With r²SCAN, we obtain for Hf2CoB2 (Cmmm, #65) a states at the Fermi level per eV per atom of its element (Hf 5d) of 0.53, a states at the Fermi level per eV per atom of its element (Co 3d) of 0.32 and a states at the Fermi level per eV per atom of its element (B 2p) of 0.12.